compound	space group	method	theoretical excess of the least direct gap over the band gap by G0W0, before the exciton [eV]
ScGaAl2O6	R3	G₀W₀@r2SCAN	0.00